First-principles data

| Formula | System | Method | Remark | d<sub>min</sub>(P–In) [Å] | Maximum bond distance r<sub>max</sub>(P–In) [Å] | Bond length between surface P and adsorbate W [Å] |
|---|---|---|---|---|---|---|
| bare InP(110) | surface P atom (bonded to 3 In, and to W of the adsorbate; 0.3 Å below the adsorbate-free surface's top heavy atom) beside the adsorbed product of the step WF6 → WF5* + F*, coverage 0.68 per nm² | r²SCAN+rVV10 | the product may have lower forms | 2.60 | 2.74 | 2.39 |